Computed values

Crystal & Space group & Theory & Remark & Energy of mixing from SnGeSi2O8 and SnCSi2O8 in the C2 structure [meV/atom] \\
\hline
Sn2GeCSi4O16 & C2 & revTPSS & doubtful: it includes the strain energy of another functional's geometry & 0.032 \\